Calculated properties

SeSnTeZn (No. 186); DFT-r2SCAN (remark: doubtful: it includes the strain energy of another functional's geometry); ΔE_f: -0.42 eV/atom
In₃Zr₅ (No. 65); DFT-PBEsol; ΔE_f: -0.30 eV/atom
Cu₇Ni₃ (No. 12); OFR2 (remark: doubtful: it includes the strain energy of another functional's geometry); ΔE_f: 0.02 eV/atom
Au₅Cr₃ (No. 65); r2SCAN+rVV10 (remark: not the ground state); ΔE_f: 0.02 eV/atom
SbScSeTe₂ (No. 12); rVV10; ΔE_f: -0.79 eV/atom
Ni₃Y₂ (No. 64); DFT (LDA) (remark: doubtful: it includes the strain energy of another functional's geometry); ΔE_f: -0.43 eV/atom
Co₂La₆Ni (No. 162); DFT-PBEsol; ΔE_f: -0.08 eV/atom
Na₄S₂Se₆SnTiZn₂ (No. 8); DFT-PBEsol; ΔE_f: -0.84 eV/atom
Al₅FeRu₄ (No. 123); DFT-PBEsol; ΔE_f: -0.57 eV/atom
Cu₄Rh₃ (No. 139); DFT (LDA) (remark: doubtful: it includes the strain energy of another functional's geometry); ΔE_f: 0.10 eV/atom
La₈O₃Pd₂SSe₂ (No. 12); MACE-MPA-0 (machine-learned potential); ΔE_f: -1.92 eV/atom
ordered Cd₀.₄Zn₀.₆S₀.₆Se₀.₄ (No. 160); AM05 (remark: doubtful: it includes the strain energy of another functional's geometry); ΔE_f: -0.62 eV/atom
AuIn₂NiPd (No. 156); BEEF-vdW (remark: doubtful: it includes the strain energy of another functional's geometry); ΔE_f: -0.17 eV/atom
LuInTeSe (Cm); WC (remark: doubtful: it includes the strain energy of another functional's geometry); ΔE_f: -1.06 eV/atom
Ge₃NZr₅ (No. 193); DFT-PBEsol; ΔE_f: -1.19 eV/atom
NaP₂S₆Sc (No. 43); DFT-PBEsol; ΔE_f: -0.90 eV/atom